Q: What does one-shot HSE06 on r2SCAN+rVV10 orbitals and geometries give for a freestanding HfO₂ membrane with (1̄11) faces and 6 cation layers, derived from the monoclinic P21/c polymorph (clean surfaces, 1 Be substituting for Hf and 1 O vacancy per 44 Å² cell, dopants in the subsurface (second) cation layer) (remark: not checked against measurements)?
A: The solution energy (taking up wurtzite BeO and giving off monoclinic HfO2) is 2.485 eV per Be.